wurtzite aluminum nitride (No. 186), hafnium–yttrium complex (Hf_Al–Y_Al), charge -1, spin 1, about Cs symmetry, nucleus: Al with 4 N at 1.86 to 1.93 Å, 3.05 Å from the atom with the most spin
functional: PBEsol on HSE06 geometries
²⁷Al quadrupolar coupling constant: -3.22 MHz
net spin within the atom's Voronoi cell: 0.015 electrons